compound & space group & theory & formation energy [eV/atom] \\
\hline
cubic Ba2TaSnO6 & Fm-3m, cubic & PBEsol & -2.6 \\
orthorhombic CuHg2AlSe2S2 & Fmm2, orthorhombic & TM & -0.4 \\